Calculated properties

* gas-phase proton-transfer reaction Pt(CH₃)₂(CO)₂ + CH₃CH₂OH → Pt(CH₃CH₂O)(CH₃)(CO)₂ + CH₄: ωB97M-V//ωB97X-D3(BJ) (remark: this method missed its lab check on transition metals' reaction enthalpies) reaction enthalpy at 298 K -12.8 kJ/mol, Gibbs energy of reaction at 100 °C and 1 bar 3.8 kJ/mol, Gibbs energy of reaction at 200 °C and 1 bar 8.6 kJ/mol, Gibbs energy of reaction at 300 °C and 1 bar 13.4 kJ/mol, Gibbs energy of reaction at 400 °C and 1 bar 18.4 kJ/mol